First-principles data

formula; space group; functional; remark; mixing energy relative to TaNb and NbMo in the Pm-3m structure [meV per atom]
TaNb3Mo2; P-3m1, no. 164; GGA-PBE; doubtful: it includes the strain energy of another functional's geometry; 6.633